First-principles data

DFT-PBEsol gives BaSnO₃ (perovskite) ((001)-oriented film under -3% biaxial strain, space group I4/mcm) (remark: not checked against measurements) a strain energy relative to the unstrained cell of 111.2 meV per formula unit and a mean biaxial stress (negative if compressive) of -8.9 GPa.
B2GP-PLYP-D3(BJ)//ωB97X-D3(BJ) predicts that the gas-phase dissociative electron attachment e⁻ + Hdmae → CH2NMe2 + CH2OH⁻ (parent molecule: 2-dimethylaminoethanol) (remark: not checked against measurements) has a thermodynamic threshold energy at 0 K of 3.57 eV.
r²SCAN+rVV10 predicts that a bilayer of WSSe (S-W-Se from the bottom) on WSSe (Se-W-S from the bottom) with its upper layer shifted 1/6 of the cell's long diagonal from AbA AcA stacking (sites lettered from the bottom, anions in capitals, AbA BaB is at 1/3) (remark: not checked against measurements) has an energy relative to AbA BaB stacking of 44.10 meV per unit cell and a perpendicular distance between facing atomic planes of neighbouring layers of 3.440 angstrom.
ωB97M-V//ωB97X-D3(BJ) gives gaseous ReO2H (name: hydridodioxorhenium) (remark: not checked against measurements; a ground state's spin is unsure) an adiabatic ionization energy (AIE) of 9.49 eV, an electron affinity at the fixed neutral geometry of 2.51 eV and an EA (adiabatic) of 2.59 eV.
rev-vdW-DF2 gives the CH₃NHCHCH₂ adsorbate on Ru(0001) (remark: this method missed its lab check on binding energies) an adsorption free energy in the harmonic approximation at 200 °C and 10 Pa of -0.71 eV, an adsorption free energy in the harmonic approximation at 300 °C and 10 Pa of -0.41 eV and an adsorption free energy in the harmonic approximation at 400 °C and 10 Pa of -0.12 eV.
DFT-r2SCAN predicts that interstitial N in rutile GeO2 [P42/mnm] (in the lowest form on its migration path) (remark: not checked against measurements) has a relaxation volume at charge -1, Fermi level at the top of the valence band of 14.5 Å^3 and a relaxation volume for q = -1, EF at the CBM of 6.2 Å^3.
r²SCAN+rVV10 predicts that Si substituting for Al at the coincidence interface of Al3Sc(111) with two sheets of graphene (substituting on the most compressed Al site, one solute atom per 0.87 nm², matched at 3:16 surface cells, rotated by 30°, graphene strained by 1.8% and 1.8%) (remark: not checked against measurements; an idealized interface, with no sites tried inside the graphene) has an energy change on moving the solute from a substitutional site in bulk Al₃Sc to the segregation site of -0.35 eV.
DFT-PBEsol predicts that polar orthorhombic (Pca21) HfO2 with Sn on 3.12% of the cation sites and uncompensated vacancies on 3.12% of the O sites (stress-free, one quasi-random Hf31SnO62 cell, uniform polarization reversal with oxygen crossing the cation planes, through Pbcm) (remark: not checked against measurements) has an energy barrier for polarization reversal of 168.2 meV per formula unit, a ΔE between final and initial polarization states, E_final − E_initial, with dopants kept on their original sites of 37.3 meV per formula unit and a spontaneous polarization Ps (half the switched charge along c) of 69.3 μC/cm².
harmonic transition-state theory on rev-vdW-DF2 gives the step Al(acac)_ad → Al_ad + acac_ad on the Co(0001) slab (acac: acetylacetonate) (remark: this method missed its lab check on barriers; the barrier may be far too high, as the path may not begin at the reactant's lowest pose) a log10 k_fwd (s⁻¹) at 200 °C of -5.0, a log10 k_fwd (s⁻¹) at 300 °C of -2.2, a log10 k_fwd (s⁻¹) at 400 °C of -0.3 and a log10(k_rev/s⁻¹) at 300 °C, per site at unit coverages of 10.1.
r²SCAN+rVV10 predicts that initially bare NiAl(110), after adsorbing 26.0 F per nm² (0.92 nm² cell) (remark: a rebuilt layer, which a real surface needn't reach) has a mean net atomic charge (Bader) of added F with 2 Al neighbours of -0.90 e and a mean F-Al bond length for added F bonded to 2 Al of 1.803 angstrom.
binary-encounter-Bethe (BEB) theory on Hartree-Fock orbitals with an ωB97M-V threshold gives gaseous HfF4(PH3) (name: tetrafluoro(phosphine)hafnium) (remark: not checked against measurements; Hartree-Fock's electronic state may differ from DFT's) a total EI cross section (100 eV) of 10.7 Å², a total EI cross section (200 eV) of 9.46 Å², a total EI cross section (500 eV) of 6.08 Å² and a total EI cross section (1000 eV) of 3.83 Å².
DFT-PBEsol gives SrIrIn2 [Cmcm] (r2SCAN structure, axes a < c < b) a Sharvin conductance per unit area through the (111) plane of 0.484 ×10¹⁵ S/m².
PBEsol ΔSCF on r²SCAN+rVV10 geometries gives a surface O atom (bonded to 3 Zr; 2.3 Å below the surface's top heavy atom; one of 6 alike) of hydroxylated m-ZrO₂(-111) surface with terminal OH, bridging OH and H₂O coverages of 2.3, 2.3 and 2.3 nm⁻² (remark: its lab check passed, but had no case like this) an O 1s BE (vs. E_vac, one-point calibration to experiment) of 534.34 eV and an O 1s core-level shift with respect to the substrate line of -0.32 eV.
r²SCAN with HSE06 band edges predicts that an Al dopant on a Ti site in rhombohedral barium titanate (atoms exchanged with reservoirs of the pure elements) (remark: not checked against measurements) has a formation energy with the Fermi level at midgap of 2.44 eV and a ground-state defect charge for EF − EV = Eg/2 of -1 e.
rev-vdW-DF2 gives copper dialuminide (112) [I4/mcm] (outer planes as cut: Al/Al/Al2Cu2/Al at depths of 0.0/0.8/1.4/2.1 Å, axes: 6.0 × 6.0 × 4.9 Å) (remark: not checked against measurements) a workfunction of 4.30 eV.
ωB97M-V//ωB97X-D3(BJ) predicts that F⁺ fragment ion production via e⁻ + PbF₂ → PbF + F⁺ + 2e⁻ in the gas phase (remark: not checked against measurements) has a thermodynamic threshold energy at 0 K of 21.84 eV.